{"compound": "Al2Te2ClBr", "space_group": "Cm, monoclinic", "method": "PBEsol+D3(BJ)-ATM", "enthalpy of formation [eV atom⁻¹]": -0.8}
{"compound": "Se", "space_group": "R-3", "experiment": "Se (phase not stated): thermal conductivity 2 W/(m K) (single crystal, 298 K, undoped)", "method": "r2SCAN+D3(BJ)", "minimum optical phonon frequency ω_min at the Γ point (imaginary modes negative) [cm-1]": 73.04, "lattice thermal conductivity (κxx + κyy + κzz)/3 at 300 K [W/m-K]": 0.945, "average κL at 300 K (isotopically pure) [W/m-K]": 0.962}
{"compound": "InGa3Al2Sb6", "space_group": "Cm, monoclinic", "method": "GGA-PBEsol", "K0 [GPa]": 50}
{"compound": "Ca3SrTa2O9", "space_group": "P63/m, hexagonal", "method": "MACE-MPA-0 (machine-learned potential)", "volume per atom [Å³/atom]": 15}
{"compound": "ZrAuCuIn", "space_group": "F-43m, cubic", "method": "LDA+SOC", "volume per atom [Å³/atom]": 17}
{"compound": "LaYV2O8", "space_group": "I-4, tetragonal", "method": "DFT-LDA", "directionally averaged hole effective mass (harmonic mean) [m_0]": 2.026}
{"compound": "ordered W0.25Mo0.75", "space_group": "C2/m, monoclinic", "method": "HSE03", "density of electronic states g(E) within roughly 0.4 eV on either side of the Fermi level [states/eV per atom]": 0.464}
{"compound": "TlRhF6", "space_group": "R-3", "method": "r²SCAN", "electron effective mass [m_0]": 0.84}